DFT results

OFR2 run on Sr2Rh4InAs3 in #115, V_Rh^{×} (site 2 of 3), 30-atom cell, μi = μi(pure element) (remark: doubtful: it includes the strain energy of another functional's geometry) finished: formation enthalpy = 1.17 eV
r2SCAN run on AgHg2GaSe4 in #121, Ga_i^{×}, 32-atom cell, μi = μi(pure element) (remark: doubtful) finished: formation enthalpy = 1.62 eV
r2SCAN run on CaMgAl4 in F-43m, neutral Mg-on-Al antisite, 48-atom cell, from the pure elements (remark: doubtful) finished: formation enthalpy = 0.23 eV
r²SCAN+rVV10 run on ordered Sn0.6Si0.4 in #74, V_Si^{×} (site 1 of 2), 30-atom supercell, Sn-rich conditions (remark: doubtful: a label or description may not fit the structure that was computed) finished: formation enthalpy = 0.95 eV
HSE06 run on CaPtAs in #187, Pt_As^{×} (site 2 of 2), 36-atom cell, μi = μi(pure element) (remark: doubtful: it includes the strain energy of another functional's geometry) finished: formation enthalpy = 1.80 eV
r2SCAN run on MgLaCu in P-62m, neutral La vacancy, 27-atom cell, from the pure elements finished: formation enthalpy = 2.46 eV
SevenNet-0 (machine-learned potential) run on NaAg2AlF6 in #148, H_i^{×}, 30-atom cell, μi = μi(pure element) finished: formation enthalpy = 1.24 eV
HSE06 run on LaBi2AlO6 in #146, V_Bi^{×} (site 1 of 2), 30-atom cell, μi = μi(pure element) (remark: doubtful: it includes the strain energy of another functional's geometry) finished: formation enthalpy = 5.04 eV
PBEsol run on Pb3SnS4 in #25, Sn_i^{×}, 32-atom cell, μi = μi(pure element) finished: formation enthalpy = 2.39 eV
vdW-DF-cx run on Pd5CuAl6 in #10, O_i^{×}, 24-atom cell, μi = μi(pure element) (remark: doubtful: it includes the strain energy of another functional's geometry) finished: formation enthalpy = -1.50 eV
r²SCAN+SOC run on TiNbMo14 in #65, Nb_Mo^{×} (site 3 of 6), 32-atom cell, μi = μi(pure element) (remark: doubtful: it includes the strain energy of another functional's geometry) finished: formation enthalpy = 0.03 eV
r2SCAN run on CsK2InCl6 in #146, K_Cs^{×}, 40-atom cell, μi = μi(pure element) finished: formation enthalpy = 0.14 eV